DFT results

DFT (r2SCAN) predicts that the (212) face of MgIr3Ge2 (#62) has a specific surface energy of 1.5 J/m^2.
G0W0 from r2SCAN (with r2SCAN's spin-orbit coupling added) gives Sr4PdSe3 (#221) a computed spin-orbit-corrected G0W0 minimum direct gap of 3.13 eV and a computed E_g,dir − E_g (G0W0+SOC) of 0.03 eV.
DFT (r2SCAN) predicts that KSc30Se45 (#12) has a computed VBM–CBM gap of 0.0 eV.
DFT (r2SCAN) predicts that BiPdTe (P213) has a bulk modulus of 80 GPa.